First-principles data

CrAu5 intermetallic in C2/m, #12 (uniaxial [001] strain of +1%) was studied in PBEsol+DMFT, where its largest persistent d-electron local moment in the paramagnet equals 4.425 Bohr magnetons and its largest equal-time local magnetic moment of any d shell equals 4.494 Bohr magnetons.